Computed values

According to r2SCAN, an O atom (bonded to 4 Zn; 3.72 Å from the defect) at an O vacancy (charge 0; the missing O was bonded to 2 Ga and 1 Zn; nearest metals Ga at 1.6 Å, Ga at 1.8 Å, Zn at 2.5 Å, Zn at 3.0 Å and Zn at 3.4 Å) in amorphous Ga-Zn oxide (Ga:Zn = 1:5) (remark: not checked against measurements; a learned potential made the glass; with the core hole its sign may differ) has an O 1s binding energy shift in the initial-state approximation, relative to the O mean in the pristine film of 0.38 eV and an initial-state ΔBE(O 1s) vs. the same atom without the defect of -0.01 eV.

At the r2SCAN level, an O atom (bonded to 1 In and 2 Ga; 2.35 Å from the defect) at an O vacancy holding one H (charge -1; as H on metal; the missing O was bonded to 1 In, 1 Ga and 2 Zn; nearest metals Ga at 1.8 Å, Zn at 2.1 Å, In at 2.4 Å, Zn at 2.7 Å and Ga at 3.2 Å) in amorphous 3:2:1 indium-gallium-zinc oxide (remark: not checked against measurements; a learned potential made the glass; it may ionize in a larger cell; metals trap two of the electrons, and in HSE06 such forms are almost never as stable as charge +1; without the cell's charged background, about 0.2 eV higher per unit of positive charge; with the core hole its sign may differ) shows an O 1s binding energy shift in the initial-state approximation, relative to the O mean in the pristine film of 0.26 eV and an initial-state ΔBE(O 1s) vs. the same atom without the defect of 0.16 eV.

According to r2SCAN, an O atom (bonded to 3 In and 1 Zn; 3.88 Å from the defect) at interstitial H (charge +1; as a hydroxyl; nearest metals Zn at 2.3 Å, In at 2.6 Å, In at 2.7 Å, In at 2.7 Å and In at 2.8 Å) in non-crystalline In-Zn oxide of metal composition In:Zn = 2:1 (remark: not checked against measurements; a learned potential made the glass; the structure isn't a minimum in HSE06; without the cell's charged background, about 0.2 eV higher per unit of positive charge; with the core hole its sign may differ) has an O 1s binding energy shift in the initial-state approximation, relative to the O mean in the pristine film of 0.33 eV and an initial-state ΔBE(O 1s) vs. the same atom without the defect of 0.00 eV.

At the r2SCAN level, an O atom (bonded to 3 In and 1 Zn; 3.64 Å from the defect) at an O vacancy with one H 2.3 Å away (charge -1; as H on metal; the missing O was bonded to 1 In and 3 Zn; the metals nearest to the vacant site are In at 1.9 Å, Zn at 2.0 Å, Zn at 2.2 Å, Zn at 2.2 Å and In at 3.0 Å) in non-crystalline In-Zn oxide of metal composition In:Zn = 1:1 (remark: not checked against measurements; a learned potential made the glass; it may ionize in a larger cell; metals trap two of the electrons, and in HSE06 such forms are almost never as stable as charge +1; without the cell's charged background, about 0.2 eV higher per unit of positive charge; with the core hole its sign may differ) shows an O 1s binding energy shift in the initial-state approximation, relative to the O mean in the pristine film of -0.23 eV and an initial-state ΔBE(O 1s) vs. the same atom without the defect of -0.09 eV.

At the r2SCAN level, an O atom (bonded to 3 Ga; 3.11 Å from the defect) at an O vacancy holding two H (charge +2; as one H on metal and a hydroxyl; the missing O was bonded to 2 Ga and 2 Zn; nearest metals Ga at 1.7 Å, Ga at 2.3 Å, Zn at 2.4 Å, Zn at 2.5 Å and Ga at 3.5 Å) in amorphous Ga-Zn oxide (Ga:Zn = 2:1) (remark: not checked against measurements; a learned potential made the glass; without the cell's charged background, about 0.2 eV higher per unit of positive charge; with the core hole its sign may differ) shows an O 1s binding energy shift in the initial-state approximation, relative to the O mean in the pristine film of -0.31 eV and an initial-state ΔBE(O 1s) vs. the same atom without the defect of 0.21 eV.

According to r2SCAN, an O atom (bonded to 1 Ga and 2 Zn; 3.23 Å from the defect) at interstitial H (charge -1; as H on metal; nearest metals Zn at 1.7 Å, Ga at 1.8 Å, Zn at 3.1 Å, Zn at 3.2 Å and Ga at 3.2 Å) in amorphous Ga-Zn oxide (Ga:Zn = 1:1) (remark: not checked against measurements; a learned potential made the glass; usually not the lowest form at this charge; without the cell's charged background, about 0.2 eV higher per unit of positive charge; with the core hole its sign may differ) has an O 1s binding energy shift in the initial-state approximation, relative to the O mean in the pristine film of -0.79 eV and an initial-state ΔBE(O 1s) vs. the same atom without the defect of -0.31 eV.

At the r2SCAN level, an O atom (bonded to 4 Zn; 3.27 Å from the defect) at an O vacancy (charge 0; the missing O was bonded to 1 In, 1 Ga and 2 Zn; nearest metals Zn at 1.8 Å, In at 1.9 Å, Zn at 1.9 Å, Ga at 2.5 Å and Zn at 3.4 Å) in amorphous 1:1:2 indium-gallium-zinc oxide (remark: not checked against measurements; a learned potential made the glass; with the core hole its sign may differ) shows an O 1s binding energy shift in the initial-state approximation, relative to the O mean in the pristine film of -0.43 eV and an initial-state ΔBE(O 1s) vs. the same atom without the defect of -0.05 eV.

According to r2SCAN, an O atom (bonded to 3 In and 1 Zn; 3.62 Å from the defect) at an O vacancy (charge +2; the missing O was bonded to 2 In and 2 Zn; nearest metals Zn at 1.9 Å, In at 1.9 Å, Zn at 2.0 Å, In at 2.5 Å and Zn at 3.0 Å) in non-crystalline In-Zn oxide of metal composition In:Zn = 1:2 (remark: not checked against measurements; a learned potential made the glass; without the cell's charged background, about 0.2 eV higher per unit of positive charge; with the core hole its sign may differ) has an O 1s binding energy shift in the initial-state approximation, relative to the O mean in the pristine film of 0.06 eV and an initial-state ΔBE(O 1s) vs. the same atom without the defect of 0.01 eV.

At the r2SCAN level, an O atom (bonded to 2 Ga and 2 Zn; 2.69 Å from the defect) at an O vacancy holding one H (charge +1; as H on metal; the missing O was bonded to 3 Ga; nearest metals Ga at 1.9 Å, Ga at 2.0 Å, Ga at 2.3 Å, Ga at 3.4 Å and Ga at 3.4 Å) in non-crystalline Ga-Zn oxide of metal composition Ga:Zn = 5:1 (remark: not checked against measurements; a learned potential made the glass; without the cell's charged background, about 0.2 eV higher per unit of positive charge; with the core hole its sign may differ) shows an O 1s binding energy shift in the initial-state approximation, relative to the O mean in the pristine film of 0.52 eV and an initial-state ΔBE(O 1s) vs. the same atom without the defect of 0.39 eV.

According to r2SCAN, an O atom (bonded to 1 In and 2 Ga; 2.34 Å from the defect) at an O vacancy (charge +2; the missing O was bonded to 1 In and 2 Ga; nearest metals Ga at 2.4 Å, Ga at 2.6 Å, In at 2.6 Å, In at 3.0 Å and Ga at 3.1 Å) in non-crystalline In-Ga oxide of metal composition In:Ga = 1:5 (remark: not checked against measurements; a learned potential made the glass; includes a lasting rearrangement of the glass; without the cell's charged background, about 0.2 eV higher per unit of positive charge; with the core hole its sign may differ) has an O 1s binding energy shift in the initial-state approximation, relative to the O mean in the pristine film of 0.61 eV and an initial-state ΔBE(O 1s) vs. the same atom without the defect of 0.62 eV.

According to r2SCAN, an O atom (bonded to 2 In and 2 Ga; 3.29 Å from the defect) at an O vacancy holding one H (charge -1; as H on metal; the missing O was bonded to 1 In, 1 Ga and 2 Zn; nearest metals Ga at 1.7 Å, Zn at 1.9 Å, In at 2.1 Å, Zn at 2.2 Å and Zn at 3.4 Å) in amorphous InGaZnO<sub>4</sub> generated with a cooling rate of 270 K/ps (remark: not checked against measurements; a learned potential made the glass; metals trap two of the electrons, and in HSE06 such forms are almost never as stable as charge +1; without the cell's charged background, about 0.2 eV higher per unit of positive charge; with the core hole its sign may differ) has an O 1s binding energy shift in the initial-state approximation, relative to the O mean in the pristine film of 0.28 eV and an initial-state ΔBE(O 1s) vs. the same atom without the defect of -0.27 eV.

According to r2SCAN, an O atom (bonded to 1 In, 1 Ga and 2 Zn; 3.15 Å from the defect) at an O vacancy (charge 0; the missing O was bonded to 2 In and 2 Zn; nearest metals In at 1.3 Å, Zn at 2.1 Å, In at 2.4 Å, Zn at 3.1 Å and Zn at 3.1 Å) in amorphous 2:1:3 indium-gallium-zinc oxide (remark: not checked against measurements; a learned potential made the glass; with the core hole its sign may differ) has an O 1s binding energy shift in the initial-state approximation, relative to the O mean in the pristine film of 0.92 eV and an initial-state ΔBE(O 1s) vs. the same atom without the defect of 0.14 eV.